First-principles data

HfZr3Si4S4 (space group I4mm, #107) by PET-MAD-S 1.6+D3(BJ) (machine-learned potential) -> formation energy -1.43 eV per atom
TaNbB4 (space group Immm, #71) by LAK (remark: doubtful: it includes the strain energy of another functional's geometry) -> formation energy -0.66 eV per atom
Sb4Se5S (space group Pmn21) by DFT (r2SCAN) (remark: doubtful: it includes the strain energy of another functional's geometry) -> formation energy -0.27 eV per atom
chalcopyrite ZnGeAs2 (space group I-42d) by PET-OMat-S (machine-learned potential) -> formation energy -0.15 eV per atom [experiment: formation enthalpy -73.2 kJ/mol]